Simulation summary

crystal  symmetry  theory  result
SnK8P4  Fd-3m, no. 227  r2SCAN+rVV10  mean Bader basin volume (K) 23.7 Å³; mean Bader basin volume (Sn) 21.3 Å³; mean Bader basin volume (P) 46.1 Å³
C11H10O2  P-1, no. 2  r2SCAN+rVV10  nearest neighbours (C–H) 1.08 Å; nearest neighbours (C–O) 1.22 Å; nearest neighbours (C–C) 1.36 Å
IrRb2CsCl6  Pmmn, no. 59  r2SCAN+rVV10  nearest neighbours (Ir–Cl) 2.35 Å; nearest neighbours (Rb–Cl) 3.21 Å; nearest neighbours (Cs–Cl) 3.29 Å
Au4GaSnSb2  I4/mmm  DFT (r2SCAN)  mean Bader charge (Au) -0.64 e; mean Bader charge (Ga) 0.63 e; mean Bader charge (Sn) 0.76 e; mean Bader charge (Sb) 0.58 e
InNaTeSe  Cc, no. 9  r2SCAN+rVV10  electron density of states mass 0.22 m_e; effective density of conduction states at 300 K 2.6e+18 per cm³; distance to the next conduction band 0.65 eV; hole mass 0.68 m_e; hole density of states mass 0.78 m_e; effective density of valence states at 300 K 1.7e+19 per cm³
CuCeOS  P4/nmm, no. 129  DFT (r2SCAN)  calculated least direct gap 0.22 eV
Al8LaCa3  P3m1, no. 156  DFT (r2SCAN)  interband ε2 (3 eV) 14; interband ε2 (5 eV) 5.5
Sc2MgIr4Al  P4/mmm  DFT (r2SCAN)  plasma frequency 5.46 eV; rms Fermi velocity 7.33 ×10⁵ m/s; resistivity times mean free path 13.0 ×10⁻¹⁶ Ω m²; lowest plasma frequency 5.42 eV; highest plasma frequency 5.54 eV; resistivity times mean free path along best axis 12.5 ×10⁻¹⁶ Ω m²